First-principles data

a-As₂Se₃, reaction As-Se + HCl → As-Cl + H-Se of one molecule with one As-Se bond, at one 2.4 Å bond picked as typical, with the attacked As bonded to 3 Se, and the leaving Se to 1 Se and 1 As at an angle of 97° to the bond, in the product
functional: r2SCAN+rVV10
remark: a learned potential made the glass
distance from the attacked As to the leaving Se: 3.12 Å
distance from the attacked As to the molecule's Cl: 2.25 Å
distance from the molecule's Cl to the transferred H: 3.21 Å
distance from the leaving Se to the transferred H: 1.48 Å